We ran r2SCAN+rVV10 on Si2H6 precursor or gas species adsorbed on hydroxylated anatase TiO2(001), terminal OH site density 4.7/nm² (non-dissociative adsorption, θ = 0.78 nm⁻²) (remark: the real surface's reconstruction is left out; at best metastable, as a reacted form is lower in r2SCAN+rVV10) and found that its shortest nonbonded H···Ti distance between adsorbate H and surface Ti is 3.08 Å, its largest change in d(Si–Si) from the free to the adsorbed molecule is 0.015 Å and its largest Δr(Si–H) upon adsorption is 0.006 Å.